Within r2SCAN meta-GGA, Al2O3/Mo(111) interface with a thin melt-quenched Al2O3 layer on bcc Mo (layer of 48 atoms per nm², mean of 2 samples, 155 Å² surface cell) (remark: a learned potential made the layer) is found to have a mean Mo-Al nearest-neighbour distance for bonds between added atoms and the substrate of 2.90 Å and a mean Mo-O nearest-neighbour distance for bonds between added atoms and the substrate of 2.20 Å.